Computed values

Mo4AlS8 [I-4m2, tetragonal] by DFT (PBEsol) (remark: doubtful: the cell isn't fully relaxed) => magnetic moment per atom 0.04 μ_B/atom
Sc3RhCo2Ge3 [Amm2], (010) surface, 5.5 Å film by DFT (r2SCAN) (remark: doubtful: the cells may be in different spin or electronic states, so their differences needn't come from the stated change) => surface formation energy 1.96 J m⁻²